First-principles data

Q: What does rev-vdW-DF2 give for the reaction IrCl(CO)3(g) + 1/2 SiH(CH3)3(g) → Ir(s) + 1/2 SiCl(CH3)3(g) + 3 CO(g) + 1/2 HCl(g) (remark: this method missed its lab check, putting depositions too far uphill)?
A: The reaction energy (electronic) is 1.42 eV, the ΔrG at 200 °C, pi = 1 bar for every gas is -0.33 eV, the ΔrG at 300 °C, pi = 1 bar for every gas is -0.66 eV and the ΔrG at 400 °C, pi = 1 bar for every gas is -0.98 eV.

Task: estimate the optB88-vdW//rev-vdW-DF2 result for the reaction RhCl(PF3)2(g) + 1/2 H2O(g) → Rh(s) + 2 PF3(g) + 1/4 O2(g) + HCl(g) (remark: this method missed its lab check, putting depositions too far uphill).
Answer: reaction energy (electronic) 1.13 eV, ΔrG at 200 °C, pi = 1 bar for every gas -0.24 eV, ΔrG at 300 °C, pi = 1 bar for every gas -0.48 eV and ΔrG at 400 °C, pi = 1 bar for every gas -0.71 eV

Task: estimate the optB88-vdW//rev-vdW-DF2 result for the reaction Ru(acac)2(CO)2(g) + 2 CH3CH2OH(g) → Ru(s) + 2 CH3CHO(g) + 9/2 C2H4(g) + 3 CO2(g) (acac: acetylacetonate) (remark: this method missed its lab check, putting depositions too far uphill).
Answer: reaction energy (electronic) 3.93 eV, ΔrG at 200 °C, pi = 1 bar for every gas -1.37 eV, ΔrG at 300 °C, pi = 1 bar for every gas -2.35 eV and ΔrG at 400 °C, pi = 1 bar for every gas -3.32 eV

Q: What does RPBE//rev-vdW-DF2 give for the reaction Mo(CH2CHCH2)Cp(CO)2(g) + 14/3 O3(g) → Mo(s) + 6 CO2(g) + 4 CO(g) + 5 H2(g) (remark: this method missed its lab check, putting depositions too far uphill)?
A: The reaction energy (electronic) is -30.69 eV, the ΔrG at 200 °C, pi = 1 bar for every gas is -37.54 eV, the ΔrG at 300 °C, pi = 1 bar for every gas is -38.79 eV and the ΔrG at 400 °C, pi = 1 bar for every gas is -40.03 eV.

Task: estimate the rev-vdW-DF2 result for the reaction Co(acac)3(g) + Si2H6(g) → CoSi2(s) + 2 CH3CCH(g) + 3 CH2CO(g) + 3 CO(g) + 13/2 H2(g) (acac: acetylacetonate) (remark: this method missed its lab check, putting depositions too far uphill).
Answer: reaction energy (electronic) 11.64 eV, ΔrG at 200 °C, pi = 1 bar for every gas 1.26 eV, ΔrG at 300 °C, pi = 1 bar for every gas -0.58 eV and ΔrG at 400 °C, pi = 1 bar for every gas -2.41 eV

Q: What does r²SCAN+rVV10//rev-vdW-DF2 give for the reaction Ta(CH3O)5(g) + 4 SiH3Cl(g) → TaSi2(s) + 2 SiCl2(g) + 5 CO(g) + 27/2 H2(g) (remark: this method missed its lab check, putting depositions too far uphill)?
A: The reaction energy (electronic) is 14.47 eV, the ΔrG at 200 °C, pi = 1 bar for every gas is 3.02 eV, the ΔrG at 300 °C, pi = 1 bar for every gas is 1.09 eV and the ΔrG at 400 °C, pi = 1 bar for every gas is -0.86 eV.

Q: What does RPBE//rev-vdW-DF2 give for the reaction Ni(PF3)4(g) + AlH3(N(CH3)3)(g) → NiAl(s) + N(CH3)3(g) + 4 PF3(g) + 3/2 H2(g) (remark: this method missed its lab check, putting depositions too far uphill)?
A: The reaction energy (electronic) is -0.03 eV, the ΔrG at 200 °C, pi = 1 bar for every gas is -3.43 eV, the ΔrG at 300 °C, pi = 1 bar for every gas is -4.07 eV and the ΔrG at 400 °C, pi = 1 bar for every gas is -4.70 eV.

Q: What does RPBE//rev-vdW-DF2 give for the reaction 3 Mo(CO)6(g) + SiH4(g) → Mo3Si(s) + 18 CO(g) + 2 H2(g) (remark: this method missed its lab check, putting depositions too far uphill)?
A: The reaction energy (electronic) is 12.40 eV, the ΔrG at 200 °C, pi = 1 bar for every gas is 0.63 eV, the ΔrG at 300 °C, pi = 1 bar for every gas is -1.61 eV and the ΔrG at 400 °C, pi = 1 bar for every gas is -3.82 eV.